{"formula": "elemental tantalum", "sg": "Im-3m", "case": "in tension along [210], other stresses relaxed", "xc": "DFT-r2SCAN", "transverse strain ε⊥ orthogonal to [001] and the load under an applied tensile strain of 1% [%]": -0.3, "transverse strain ε⊥ orthogonal to [001] and the load under an applied tensile strain of 2.5% [%]": -0.7, "transverse strain ε⊥ orthogonal to [001] and the load under an applied tensile strain of 5% [%]": -1.4, "transverse strain ε⊥ orthogonal to [001] and the load under an applied tensile strain of 7.5% [%]": -1.8, "transverse strain ε⊥ orthogonal to [001] and the load under an applied tensile strain of 10% [%]": -1.2, "transverse strain ε⊥ orthogonal to [001] and the load under an applied tensile strain of 12.5% [%]": -0.8}
{"formula": "W", "sg": "Im-3m", "case": "in tension along [211], other stresses relaxed", "xc": "DFT-r2SCAN", "transverse strain ε⊥ orthogonal to [01-1] and the load under an applied tensile strain of 1% [%]": -0.3, "transverse strain ε⊥ orthogonal to [01-1] and the load under an applied tensile strain of 2.5% [%]": -0.7, "transverse strain ε⊥ orthogonal to [01-1] and the load under an applied tensile strain of 5% [%]": -1.3, "transverse strain ε⊥ orthogonal to [01-1] and the load under an applied tensile strain of 7.5% [%]": -1.7, "transverse strain ε⊥ orthogonal to [01-1] and the load under an applied tensile strain of 10% [%]": -2.1, "transverse strain ε⊥ orthogonal to [01-1] and the load under an applied tensile strain of 12.5% [%]": -2.4}
{"formula": "Ge", "sg": "Fd-3m", "case": "under a constant hydrostatic pressure of 4 GPa, in tension along [111], other stresses relaxed, stress and strain counted from the hydrostatic state", "xc": "DFT-r2SCAN", "transverse strain ε⊥ orthogonal to [1-10] and the load under an applied tensile strain of 1% [%]": -0.2, "transverse strain ε⊥ orthogonal to [1-10] and the load under an applied tensile strain of 2.5% [%]": -0.4, "transverse strain ε⊥ orthogonal to [1-10] and the load under an applied tensile strain of 5% [%]": -0.8, "transverse strain ε⊥ orthogonal to [1-10] and the load under an applied tensile strain of 7.5% [%]": -1.0, "transverse strain ε⊥ orthogonal to [1-10] and the load under an applied tensile strain of 10% [%]": -1.3, "transverse strain ε⊥ orthogonal to [1-10] and the load under an applied tensile strain of 12.5% [%]": -1.5}
{"formula": "GaAs", "sg": "F-43m", "case": "in compression along [111], other stresses relaxed", "xc": "DFT-r2SCAN", "ε_trans along [1-10] at ε_axial = −12% [%]": 2.9, "ε_trans along [1-10] at ε_axial = −14% [%]": 3.7, "ε_trans along [1-10] at ε_axial = −16% [%]": 4.4, "ε_trans along [1-10] at ε_axial = −18% [%]": 5.2}